## Ta2WVS8 in Pmm2, no. 25, neutral tantalum vacancy (site 2 of 2), 24-atom cell, chemical potentials of the pure elements
HSE06+D3(BJ) results
remark: doubtful: it includes the strain energy of another functional's geometry
ΔEf: 6.69 eV

## VRuCoSi3 in R3m, no. 160, palladium-on-ruthenium substitution, on 1 of 4 sublattice sites
HSE06 results
mean density of states in a window of roughly ±0.4 eV centred on EF: 0.393 states/eV per atom

## HfPd5Al in P4/mmm, no. 123, gold-on-palladium substitution (12-fold site), on 1 of 20 sublattice sites
mBEEF results
mean density of states in a window of roughly ±0.4 eV centred on EF: 0.167 states/eV per atom

## TaWIr3Co3 in Amm2, no. 38
HSE12 results
magnetic moment: 0.64 μ_B/atom

## La3Cu in Pnma, no. 62, strontium-on-lanthanum substitution (15-fold site), on 1 of 24 sublattice sites
PET-OMAD-S (machine-learned potential) results
substitution energy: 0.67 eV

## La2RuFeSi4 in Amm2, no. 38
MACE-MPA-0 (machine-learned potential) results
incompressibility: 107 GPa

## K2AuAgO4 in Amm2, no. 38
MACE-MPA-0 (machine-learned potential) results
remark: without LO-TO splitting
highest Γ-point phonon frequency: 557 cm-1

## HfSTe in P2/m, no. 10, 2D sheet, 4-layer slab
PET-MAD-S 1.6+D3(BJ) (machine-learned potential) results
energy of cleavage: 0.40 J/m^2